{"compound": "pristine Cu(111)", "system": "ordered monolayer of the phosphonic acid C6H7O3P (R-PO(OH)2 → RPO3* + H2, R = phenyl), coverage 3.64 molecules nm⁻², 1 per surface cell", "method": "optB88-vdW on rev-vdW-DF2 geometries", "remark": "this kind of calculation missed its lab check; such changes were mostly too negative; noisy by about 0.05 eV", "work function shift relative to the uncoated surface [eV]": -0.77}